Calculated properties

[LAK on r²SCAN geometries] In-Zn-O in the amorphous phase (In:Zn at. ratio 5:1), O atom (bonded to 2 In and 2 Zn at 1.93 to 2.49 Å), pristine structure from quench run 7 (remark: such values missed their lab check; a learned potential made the glass): quadrupole coupling C_Q of ¹⁷O = -2.76 MHz
[LAK on r²SCAN geometries] amorphous indium gallium zinc oxide with an atomic ratio of In:Ga:Zn = 5:1:6, O atom (bonded to 2 In and 2 Zn at 1.95 to 2.16 Å), pristine structure from quench run 5 (remark: such values missed their lab check; a learned potential made the glass): quadrupole coupling C_Q of ¹⁷O = 0.70 MHz
[HSE06 on r²SCAN geometries] In-Ga-O in the amorphous phase (In:Ga at. ratio 1:5), O atom (bonded to 1 In and 2 Ga; 1.66 Å from the defect) at an O vacancy (charge +2; the missing O was bonded to 3 Ga; nearest metals Ga at 1.4 Å, Ga at 2.2 Å, Ga at 2.4 Å, Ga at 3.4 Å and Ga at 3.5 Å) (remark: such values missed their lab check; a learned potential made the glass; the structure isn't a minimum in HSE06; includes a lasting rearrangement of the glass): quadrupole coupling C_Q of ¹⁷O = 6.60 MHz
[LAK on r²SCAN geometries] amorphous Ga2O3, O atom (bonded to 3 Ga; 2.41 Å from the defect) at interstitial H (charge -1; as H on metal; nearest metals Ga at 1.6 Å, Ga at 2.0 Å, Ga at 2.7 Å, Ga at 2.9 Å and Ga at 2.9 Å) (remark: such values missed their lab check; a learned potential made the glass; usually not the lowest form at this charge): quadrupole coupling C_Q of ¹⁷O = 5.27 MHz